barium manganese fluoride (BaMnF4) [Cmc21, no. 36] | r2SCAN+U | K0 58 GPa
Al1 Be1 H1 O5 Si1 [P21/c, no. 14] | r²SCAN | modulus of rigidity (G) 101 GPa | E 249 GPa
Ca5Zn3 [I4/mcm] | r²SCAN | net spin moment 0.05 μB/atom
Cs3 F7 Si1 [P4/mbm, no. 127] | r²SCAN | K0 28 GPa
Al2 Au7 Zn1 [I4/mmm, no. 139], (316) facet | r²SCAN | specific surface energy 0.93 J m-2
Cu6 Mo1 O8 [R-3, no. 148] | r2SCAN+U+rVV10 | modulus of rigidity (G) 38 GPa | E 106 GPa
Ca5 O6 Sr1 [C2/m, no. 12] | HSE | calculated minimum vertical gap between the valence and conduction bands 5.48 eV
Fe2 Si3 [P-3m1, no. 164] | r²SCAN | K0 226 GPa
As1 Te3 Zr3 [P63/m, no. 176] | r²SCAN | net spin moment 0.00 μB/atom
F6 Ni1 Pt1 [R-3, no. 148] | r2SCAN+U | ΔHf -1.86 eV/atom
Zr9Mo4O3 [P63/mmc] | r²SCAN | atomic volume 17.2 A^3/atom
ZrGe2O6 [P-31m], (11-20) surface | r²SCAN | specific surface energy 1.41 J m-2